Task: estimate the GGA-PBEsol result for an atomically thin sheet of Ge$_{4}$H (F substituted for the outermost H atoms).
Answer: average nearest-neighbor distance 2.175 Å, thickness d from the bottommost to the topmost atom 14.04 Å and substituent–host nearest-neighbor distance in the film 1.760 Å

Task: estimate the PBE+D3(BJ) result for a sheet of SnO in Pmn21 (3 layers).
Answer: average nearest-neighbor distance 2.152 Å, thickness d from the bottommost to the topmost atom 14.16 Å and mean interlayer d-spacing 5.743 Å